Calculated properties

We ran LDA on Mg2LaPt2 (#139) and found that its density of states N(E) averaged over approximately E_F ± 0.4 eV is 0.473 states/eV per atom.

When a 2D sheet of MnAlTe4 (#10) (1-layer) is calculated with optB88-vdW (remark: doubtful: it includes the strain energy of another functional's geometry), the formation energy is -0.13 eV per atom.